First-principles data

Task: estimate the r2SCAN+rVV10 result for K$_{2}$CuP (No. 63).
Answer: energy separation between the two highest valence bands 0.22 eV

Task: estimate the DFT-r2SCAN result for K2PbUO6 (Fm-3m).
Answer: energy separation between the two highest valence bands 0.00 eV